Computed values

[HSE06 on r2SCAN geometries] amorphous InGaZnO4, O atom (bonded to 3 In, 1 Ga and 1 Zn; to 3 In and 1 Ga without the defect; 3.95 Å from the defect) at interstitial H (charge -1; as H on metal; nearest metals In at 1.9 Å, In at 2.0 Å, Zn at 3.3 Å, Zn at 3.3 Å and Ga at 3.3 Å) (remark: such values missed their lab check; a learned potential made the glass; usually not the lowest form at this charge): ¹⁷O quadrupolar coupling constant C_Q = -3.38 MHz